DFT results

Formula, Symmetry, Theory, Result
triclinic RuBaF₆, P1̄, r2SCAN, electron effective mass me* at 26° from a 5.2 m₀; electron effective mass at 11° from [011] 7.6 m₀; electron effective mass at 9° from [11̄1] 9.6 m₀
orthorhombic TiLuF₆, Immm, r2SCAN+U, conduction-band effective mass along b 3.3 m₀; electron effective mass along a 3.3 m₀; c-axis electron effective mass 13 m₀
orthorhombic potassium trifluoroargentate(II), Pnma, r2SCAN, conduction-band effective mass along b 0.39 m₀; electron effective mass along a 4.0 m₀; c-axis electron effective mass 4.4 m₀
rhombohedral WMnF₆, R3̄, r2SCAN+U, c-axis electron effective mass 12 m₀
monoclinic Zn₂Ge₃O₈, C2/m, r2SCAN, conduction-band effective mass along b 0.27 m₀; conduction-band effective mass at 2° from the c axis 0.28 m₀; electron effective mass at 2° from the normal to the bc plane 0.34 m₀
tetragonal PdBiAgF₆, P4₂nm, r2SCAN, conduction-band effective mass parallel to the ab plane 12 m₀
monoclinic C₁₃H₉BrF₅N, Pc, r2SCAN+rVV10, electron effective mass perpendicular to the ab plane 2.6 m₀; conduction-band effective mass along b 2.8 m₀; electron effective mass along a 5.6 m₀
CrOF, P21/m, r2SCAN+U, conduction-band effective mass along b 5.3 m₀